harmonic transition-state theory on rev-vdW-DF2 run on the reaction CH3CHNCH3* → CH3CNCH3* + H* on Al-terminated θ-CuAl2(001) (remark: this method missed its lab check on barriers) finished: lg(k_fwd/s⁻¹) at 200 °C = 2.8, lg(k_fwd/s⁻¹) at 300 °C = 4.7, lg(k_fwd/s⁻¹) at 400 °C = 6.0, log₁₀(k_−1/s⁻¹), reverse step, per site with θ = 1 for each reacting adsorbate, T = 300 °C = 9.5, reactive sticking coefficient at 300 °C (log10) = 0.0
PBEsol run on interstitial C at the hcp Ru (12 -10 -2 3)/(-4 -6 10 13) asymmetric 53° boundary, MLFF-screened site, rank 10 out of 123 counting from the most stable, areal solute concentration 0.77 atoms/nm² (remark: not checked against measurements; it moved off that site as it relaxed) finished: segregation energy, E_seg = E(segregated) − E(most stable site in bulk Ru) = -1.64 eV
r2SCAN run on GaAs (gallium arsenide) [F-43m], intrinsic stacking fault (ISF) on (111), 2% biaxial compressive strain in the plane finished: expansion normal to the fault plane = 0.023 Å, electron potential-energy step across the fault, towards the cation face = -0.011 eV
optB86b-vdW on r2SCAN geometries run on TiN (titanium nitride) [Fm-3m], N-site Al (remark: not checked against measurements) finished: Al impurity formation energy, referenced to bulk Al and N2 = 8.74 eV
r2SCAN run on amorphous 3:1:1 indium-gallium-zinc oxide, In atom (bonded to 6 O; 2.74 Å from the defect) at interstitial H (charge -1; as a hydroxyl; nearest metals In at 2.5 Å, In at 2.6 Å, In at 2.7 Å, Zn at 2.8 Å and In at 2.8 Å) (remark: such values missed their lab check, which had only other elements; a learned potential made the glass; metals trap two of the electrons, and in HSE06 such forms are almost never as stable as charge +1; includes a lasting rearrangement of the glass) finished: ¹¹⁵In quadrupolar coupling constant C_Q = 125 MHz, quadrupole asymmetry parameter η = 0.81
one-shot HSE06 on r2SCAN+rVV10 orbitals and geometries run on a free-standing (100) film of 6 cation layers cut from rutile (P42/mnm) TiO2, 2×2 cell, with 3 × (O replaced by NH) on each face per 54 Å² cell (remark: not checked against measurements; sensitive to the arrangement of H; one-shot gaps come out too wide in this compound; the k-mesh can miss a band edge) finished: electron affinity referenced to the higher of the slab's two vacuum levels = 3.06 eV, E_vac − E_CBM on the side where the vacuum level is lower = 3.03 eV, theoretical bandgap (counting any surface states) = 3.62 eV
transition-state theory on ωB97M-V//r2SCAN+rVV10 run on amorphous Si3N4 with 4.3×10¹⁴ cm⁻² NH2 and 4.3×10¹⁴ cm⁻² NH, tricarbonyl(trimethylenemethane)ruthenium adsorbed on a full inhibitor layer of CF3COOH (bound by CF3COOH + NH2* → C2O2F3* + NH3; 3.4 per nm²), 1.16 nm² supercell (remark: not checked against measurements; one patch of a glass that a learned potential made; the slab has a lower form; with estimated vibrations) finished: molecular desorption activation energy from the local Arrhenius slope at 250 °C = 0.48 eV, log10(k_des/s⁻¹) for molecular desorption at 150 °C = 11.8, log10(k_des/s⁻¹) for molecular desorption at 250 °C = 12.9
PBEsol run on Cl substituting for Ni at the metastable form of the coincidence interface of Si-terminated NiSi2(111) with N-terminated TiN(111), one solute per 0.88 nm² of interface, lattice-matched at 7:12 surface cells with a 10.9° twist, mismatch strain of -2.8% and -2.8% taken up by TiN (remark: the same calculation in r2SCAN missed its lab check; an idealized interface, with no sites tried inside the TiN; the clean interface may be only metastable; the fracture surfaces are metastable; a lower, rearranged form isn't counted; the conductor would break within itself first) finished: Rice-Wang embrittlement energy per solute atom, signed negative for embrittlers and positive for cohesion enhancers, solute ending up on the NiSi2 fracture surface = -0.67 eV